First-principles data

| crystal | space group | theory | remark | alloy formation enthalpy from the C2/m parent compounds P2Se3 and P2S3 [meV/atom] |
|---|---|---|---|---|
| P2S2Se | No. 8 | optB86b-vdW | doubtful: it includes the strain energy of another functional's geometry | 12.49 |